orthorhombic InRuO3 (#62); PBEsol+DMFT; largest persistent d-electron local moment in the paramagnet 0.839 μ_B; largest equal-time local magnetic moment of any d shell 1.382 μ_B; quasiparticle mass renormalisation 3.368
rhombohedral AsInS2 (#160); GGA-PBEsol (remark: without LO-TO splitting); highest-frequency Γ mode without LO–TO splitting 280 1/cm
triclinic C20H14N2 (#2), pressurized to 3 GPa; HSE06+D3; calculated direct band gap 2.832 eV; harmonic mean of the directional hole effective masses 2.345 m₀
hexagonal ScFe5 (#191), strained +3% in shear between [1-100] and [11-20]; r2SCAN meta-GGA; total magnetic moment per atom 1.97 Bohr magnetons per atom
monoclinic KRb5Ag2Br4 (#12); MACE-MPA-0 (machine-learned potential); average volume per atom 43.5 Å³ per atom
UAgAl (P63/mmc); DFT-LDA; density of states within about 0.2 eV of the Fermi energy 1.575 states/eV per atom; electron spin polarization in an energy window around E_F 36.44 %; maximum site-projected spin moment 2.302 μ_B
cubic MgNbFe2 (#225); PET-OMat-S (machine-learned potential) (remark: doubtful: the cell is unstable against strain in DFT); longitudinal acoustic velocity (polycrystalline average) 5.715 km/s; v_t (polycrystal) 3.133 km/s; Debye temperature from elastic constants 434.2 K
TaRh5 (Cmmm), -0.5% biaxial strain in the (010) plane; GGA-PBEsol; calculated bandgap 0.00 eV